Calculated properties

Compound & Symmetry & Case & Theory & Remark & Highest-frequency Γ mode without LO–TO splitting [cm⁻¹] \\
\hline
Sn5Ge4Si & No. 44 & strained +0.75% in shear between [001] and [100] & r2SCAN & without LO-TO splitting & 345 \\
SnGa4Sb2S & No. 121 & - & PBEsol & without LO-TO splitting & 244 \\